Calculated properties

[vdW-DF-C09] AuZn5 (P-62m), (10-10) slab, film thickness 12.4 Å: work function = 3.15 eV
[DFT (LDA)] MgScZr, (100)-oriented film, around 8 Å in thickness: work function = 2.73 eV
[hybrid DFT (HSE06)] kotulskite (PdTe) (P63/mmc), (10-10) surface, 3.6 Å film: work function = 4.91 eV
[rev-vdW-DF2] ZrNiAuAl, (10-10) film, about 11 Å thick, with Pd for the outermost Au: work function = 4.01 eV
[DFT (r2SCAN)] YGa4 (Imma), (100) slab, film thickness 8.8 Å: work function = 4.01 eV
[DFT (PBEsol)] Ag2Al (C2/m), (100) surface, 14.8 Å film: work function = 4.26 eV
[DFT (r2SCAN)] Ir3Ni (P-6m2), (11-20) slab, film thickness 5.4 Å: work function = 4.92 eV
[DFT (PBEsol)] YbTl3, (111) film, about 8 Å thick, with Pb for the outermost Tl (remark: doubtful): work function = 3.82 eV
[DFT (r2SCAN)] Zr3Ni4Si2 (P-62m), (10-10) slab, film thickness 5.4 Å: work function = 3.61 eV
[DFT (r2SCAN)] Ti2RhNiSb2 (R3m), (11-20) slab, film thickness 10.5 Å (remark: doubtful): work function = 4.27 eV
[HISS] MgNb2Rh3 (P4/mmm), (110) surface, 4.1 Å film: work function = 4.14 eV
[DFT (r2SCAN)] AuBi, (10-10)-oriented film, thickness ~12 Å, Pb replacing the outermost Bi atoms: work function = 3.88 eV